Simulation summary

We ran r²SCAN on SiO2(amorphous)/HfO2(largely crystalline) with a layer of 50% Rb–50% Tb mixed oxide (remark: a learned potential made the glass) and found that its threshold shift is -1.155 V, its added thickness is 2.743 Å and its energy per cation from its crystalline oxide is -1.024 eV.
When amorphous SiO2/largely crystalline HfO2 with an oxide layer of 75% Y and 25% Li is calculated with r²SCAN (remark: a learned potential made the glass), the threshold shift is -0.529 V, the added thickness is 2.146 Å and the energy per cation from its crystalline oxide is -0.243 eV.